Calculated properties

TaSi2 (P6222), B trapped at a vacancy of Si, B next to 7 Si and 5 Ta by r2SCAN meta-GGA => closest B-Si contact 2.43 Å, closest B-Ta contact 2.54 Å, off-center displacement of B from the vacancy at the nearest ideal Si site 0.01 Å